Computed values

crystal & space group & system & method & remark & result \\
\hline
C & Fd-3m & Li migration by the interstitial mechanism, path: the lowest for long-range travel, charge +1 & HSE & the same calculation in r2SCAN missed its lab check & lowest principal value of the saddle's elastic dipole less the ground state's orientation average (positive if it expands the crystal) -9.0 eV; middle principal value of the saddle's elastic dipole less the ground state's orientation average (positive if it expands the crystal) 9.9 eV; highest principal value of the saddle's elastic dipole less the ground state's orientation average (positive if it expands the crystal) 9.9 eV \\
subsurface H migration toward the (111) surface of Ir & - & the most weakly bound atom of an adsorbed layer of 15.5 H atoms/nm² (9 per cell), with the others left on the surface, from its most stable site up to 2.15 Å deep to that on the surface, no tunneling & r²SCAN+rVV10 + harmonic transition-state theory on rescaled rev-vdW-DF2 geometries and vibrations & not checked against measurements; a lower route may have been missed; rough, as the saddle is mainly a motion of other atoms; almost no barrier, so only a formal rate & log10 of the rate constant in s⁻¹ (200 °C) 13.0; log10 of the rate constant in s⁻¹ (300 °C) 13.1; log10 of the rate constant in s⁻¹ (400 °C) 13.1 \\
wurtzite AlN with B on 8.33% of the cation sites, with the dopants filling whole columns along c & - & stress-free, Al44B4N48 cell, single domain & HSE & not checked against measurements & piezoelectric constant e33 1.53 C/m²; piezoelectric constant e31 -0.57 C/m²; piezoelectric constant e15 -0.26 C/m²; piezoelectric constant e31,f of a clamped film -1.03 C/m² \\
gas-phase dissociation Fe(C4H6)⁻ → Fe⁻ + 1,3-C4H6 & - & ligand: butadiene & ωB97M-V//ωB97X-D3(BJ) & not checked against measurements; unsure, as CCSD(T) disagrees; a ground state's spin is unsure; spin-contaminated & dissociation energy at 0 K 1.24 eV \\
HfIrSn & P-62m & r2SCAN-relaxed structure & PBEsol + Boltzmann transport with a constant mean free path & the same calculation in r2SCAN missed its lab check; so anisotropic that a polycrystal's value can lie far from the mean; numerically unsure, as it hardly conducts in one direction & ordinary weak-field Hall coefficient at 295 K (negative if electron-like) (field along a) 17.9 ×10⁻¹⁰ m³/C; ordinary weak-field Hall coefficient at 295 K (negative if electron-like) (field along c) 61.2 ×10⁻¹⁰ m³/C; ordinary weak-field Hall coefficient at 295 K (negative if electron-like) (averaged over directions) 32.3 ×10⁻¹⁰ m³/C \\
amorphous-phase InGaZnO$_{4}$ & - & O atom (bonded to 2 In and 1 Zn; 3.45 Å from the defect) at an O vacancy holding one H (charge +1; as H on metal; the missing O was bonded to 1 In, 2 Ga and 1 Zn; nearest metals Ga at 1.8 Å, Zn at 2.1 Å, In at 2.3 Å, Ga at 2.3 Å and Ga at 3.4 Å) & LAK on r²SCAN geometries & such values missed their lab check; a learned potential made the glass & quadrupole coupling C_Q of ¹⁷O 4.34 MHz \\
β-Si$_{3}$N$_{4}$(0001) with surface densities of 6.0 nm⁻² OH and 6.0 nm⁻² NH, following replacement of 2.0 nm⁻² OH with F & - & reaction OH(surface) + 1/2 F2(g) → F(surface) + 1/2 O2(g) + 1/2 H2(g), surface area of 1.50 nm² per cell & rev-vdW-DF2//r²SCAN+rVV10 & not checked against measurements; the starting surface has a lower form & mean reaction energy (from zero up to this coverage) -0.64 eV \\
Se-substitutional Bi in freestanding ML 2H-MoSe$_{2}$ & - & - & dielectric-dependent range-separated hybrid r²SCAN & such values missed their lab check & transition level above valence band (+1/0) 0.31 eV; transition level below conduction band (+1/0) 2.12 eV; transition level relative to the vacuum level (+1/0) -5.67 eV; transition level above valence band (0/-1) 1.12 eV; transition level below conduction band (0/-1) 1.31 eV; transition level relative to the vacuum level (0/-1) -4.86 eV \\
fluorinated alpha-Al$_{2}$O$_{3}$(0001), 15.3 F/nm² & - & reaction Al* + 3 F* + 3 SiCl4(g) → Al vacancy + AlCl3(g) + 3 SiFCl3(g) at a top Al atom (originally bonded to 3 O and 3 F), surface area of 1.37 nm² per cell & rev-vdW-DF2//r²SCAN+rVV10 & r2SCAN+rVV10 missed its lab check on which materials etch & overall reaction energy per atom removed 3.29 eV \\
Y-doped In$_{2}$O$_{3}$ (Ia-3, 6.25% of In sites substituted, 1.9×10²¹ cm⁻³) & - & periodically repeated neutral dopants, site with 6 O neighbors and point symmetry 2, r2SCAN lattice constants of the pristine host, no SOC & TASK on r²SCAN geometries & the same calculation in HSE06 missed its lab check; another form is close in energy, and other methods may prefer it & calculated change in the band gap on doping (between the host-like band edges) 0.245 eV \\
wurtzite Al0.83Sc0.17N with La on 2.08% of the cation sites & - & stress-free, one quasi-random Al39Sc8LaN48 cell, uniform polarization reversal through the layered hexagonal structure & r²SCAN & the same calculation in r2SCAN+rVV10 missed its lab check; real films switch at far lower fields & intrinsic coercive field from the path's steepest slope (forward) 23.0 MV/cm; intrinsic coercive field from the path's steepest slope (backward) 23.6 MV/cm \\
zinc-blende gallium monoarsenide & - & phosphorus on the gallium site (P$_\text{Ga}$), net magnetization 0 μB (q = +2), 1 μB (q = +1) & DD-r²SCAN & such barriers missed their lab check, and real ones can be far lower & Marcus capture barrier (electron capture at charge +2) 0.32 eV; classical capture barrier from the configuration-coordinate curves (hole capture at charge +1) 0.29 eV; Marcus capture barrier (hole capture at charge +1) 0.26 eV \\
the aqueous reaction SiHF2(GeH3) + H2O → SiHF2(OH) + GeH4 & - & undissociated molecules at 1 mol/L in pure water, no explicit solvent & LC-ωPBE-D3(BJ)/SMD//B3LYP-D4 & checked against only a few measurements & Gibbs energy of reaction at 25 °C -108.4 kJ/mol \\
reaction HNSi(g) + e⁻ → SiN(g) + H⁻(g) & - & parent molecule: iminosilylene & B2GP-PLYP-D3(BJ)//ωB97X-D3(BJ) & not checked against measurements & thermochemical threshold energy at 0 K 5.03 eV \\
wolfram & Im-3m & tensile loading in the [100] direction, uniaxial stress state & GGA-PBEsol & the same calculation in r2SCAN missed its lab check & ideal tensile strength (first peak of the true stress) 29.9 GPa \\
alpha-quartz SiO2 & P3221 & N on O's site next to interstitial F, charge +1, spin 1/2, about C1 symmetry, nucleus: N with 1 F at 1.33 Å and 2 Si at 1.84 to 1.85 Å, part of the defect and with the most spin & r²SCAN on HSE06 geometries & - & net spin on the atom (in its Voronoi cell) 0.749 electrons \\
freestanding (011)-oriented HfO$_{2}$ thin film 8 cation layers thick, cut from the ferroelectric orthorhombic Pca2_1 phase & - & peroxide-type oxygen adsorption on both sides, 1 O per side per 37 Å² cell, polar c-axis & r²SCAN on r²SCAN+rVV10 geometries & not checked against measurements; includes the effect of the field from its faces' net charge; it may have no barrier to the lower form; rough, as the bare film leaves this phase; only metastable & energy change from the bare film (per O added as a peroxide, taking up O2, negative if favorable) 1.005 eV \\
wurtzite zinc monoxide & - & zinc-site vacancy (V$_\text{Zn}$), charge 0, spin 1, about Cs symmetry, nucleus: Zn with 4 O at 1.94 to 2.00 Å, 2.0 Å from the atom with the most spin, mean of 2 alike, the higher in isotropic coupling's size of 2 such & HSE & the isotropic part lacks core polarization & isotropic ⁶⁷Zn hyperfine coupling a -9.82 MHz; axial ⁶⁷Zn hyperfine coupling b (A∥ = a + 2b) -0.95 MHz \\
SiClI* dissociation to SiI* + Cl* on Ni-terminated δ-Ni$_{2}$Si(100) (cell axes ordered b < a < c) & - & - & RPBE//rev-vdW-DF2 & an adsorbate has partly split & activation barrier from the adsorbed reactant 0.67 eV \\
Si(100)-(2×1):H with one H on each dimer atom & - & etch step (*Si)2(*SiH)SiF + HF(g) → (*Si)2SiF2 + *SiH2 (HF breaking the Si-Si dimer bond), surface area of 1.18 nm² per cell & rev-vdW-DF2//r²SCAN+rVV10 & r2SCAN+rVV10 missed its lab check on barriers & activation barrier (from the adsorbed state) 1.40 eV; transition-state energy (relative to the separated reactants) 1.06 eV; reverse barrier 2.49 eV \\
reaction WBr₃⁺(g) → WBr₂(g) + Br⁺(g) & - & - & ωB97M-V//ωB97X-D3(BJ) & not checked against measurements; a ground state's spin is unsure & dissociation energy at 0 K 7.33 eV \\
reaction SO$_{2}$F$_{2}$(g) + e⁻ → SO$_{2}$F(g) + F⁻(g) & - & - & r²SCAN-D4//ωB97X-D3(BJ) & not checked against measurements & thermochemical threshold energy at 0 K 1.08 eV \\
amorphous In-Ga oxide (In:Ga = 3:1) & - & Ga atom (bonded to 4 O; 3.74 Å from the defect) at an O vacancy holding one H (charge -1; as H on metal; the missing O was bonded to 3 In and 1 Ga; nearest metals Ga at 1.3 Å, In at 1.7 Å, In at 2.6 Å, In at 2.6 Å and In at 3.7 Å) & HSE06 on r²SCAN geometries & such values missed their lab check; a learned potential made the glass; metals trap two of the electrons, and in HSE06 such forms are almost never as stable as charge +1 & quadrupole coupling C_Q of ⁷¹Ga 22.1 MHz \\
gaseous Pt(OH)2⁺ & - & doublet, cation of: dihydroxoplatinum & B2GP-PLYP-D3(BJ)//ωB97X-D3(BJ) & a ground state's spin is unsure & electronic energy of the quartet relative to the doublet 0.28 eV \\
[Zr(CH$_{3}$O$_{3}$S)(OH)$_{3}$(H$_{2}$O)$_{2}$] in aqueous solution & - & distorted octahedral, singlet, ligand bound by 1 sulfuryl O; ligand, in any protonation state: methanesulfonate & ωB97M-V/SMD//B3LYP-D4 with no outer waters & - & Wiberg bond order from Zr to the ligand's sulfuryl O 0.41; lowest Wiberg bond order from Zr to hydroxide 0.88; highest Wiberg bond order from Zr to hydroxide 0.92; lowest Wiberg bond order from Zr to water 0.27; highest Wiberg bond order from Zr to water 0.30 \\
F-covered Ru(0001) (1.0 F atoms per nm² on the terrace) & - & etch step *RuF3 + *F → RuF4(g) (the Ru is an adatom, and takes F from the terrace), surface area of 1.01 nm² per cell & RPBE//r²SCAN+rVV10 & not checked against measurements; a higher saddle may lie on the way; a structure isn't fully relaxed & activation barrier 0.62 eV; reverse barrier (from the adsorbed products) 0.10 eV \\
amorphous phase of In-Ga-Zn-O with 4:1:1 cation stoichiometry & - & In atom (bonded to 5 O at 2.04 to 2.33 Å), undefected host, quenched structure no. 2 & LAK on r²SCAN geometries & such values missed their lab check, which had only other elements; a learned potential made the glass & quadrupole coupling C_Q of ¹¹⁵In 109 MHz \\
amorphous phase of In-Ga-Zn-O with 4:2:3 cation stoichiometry & - & O atom (bonded to 2 In and 1 Ga; 3.95 Å from the defect) at interstitial H (charge -1; as a hydroxyl; nearest metals Zn at 2.3 Å, Ga at 2.5 Å, Zn at 2.6 Å, In at 2.8 Å and Zn at 2.9 Å) & r²SCAN & such values missed their lab check; a learned potential made the glass; it may ionize in a larger cell; metals trap two of the electrons, and in HSE06 such forms are almost never as stable as charge +1; includes a lasting rearrangement of the glass & quadrupole coupling C_Q of ¹⁷O 5.23 MHz; field-gradient asymmetry η 0.65 \\
SiI$_{4}$* → SiI$_{3}$* + I* on the Si-terminated CoSi$_{2}$(111) surface & - & - & r²SCAN+rVV10//rev-vdW-DF2 & not checked against measurements & reaction energy (each species adsorbed separately) -1.77 eV \\
TiC & Fm-3m & slip by 1/2[1-10] on (111) & RPBE on r²SCAN geometries & not checked against measurements & unstable stacking fault energy (also relaxed sideways) 2669 mJ/m² \\
Mo2N & I41/amd & free-standing 0.37 nm thick (101) film, 6 atomic layers, both faces Mo-terminated and cut 0.94 Å above the next Mo/N layer & r²SCAN & magnetic here, unlike the bulk, perhaps spuriously & density of states at the Fermi level 0.657 states/(eV atom) \\
amorphous-phase In$_{2}$O$_{3}$ & - & In atom (bonded to 6 O; to 5 O without the defect; 3.00 Å from the defect) at interstitial H (charge -1; as a hydroxyl; nearest metals In at 2.7 Å, In at 2.7 Å, In at 2.8 Å, In at 3.0 Å and In at 3.1 Å) & LAK on r²SCAN geometries & such values missed their lab check, which had only other elements; a learned potential made the glass; it may ionize in a larger cell; metals trap two of the electrons, and in HSE06 such forms are almost never as stable as charge +1; the sign means little, as η is near 1 & quadrupole coupling C_Q of ¹¹⁵In -233 MHz \\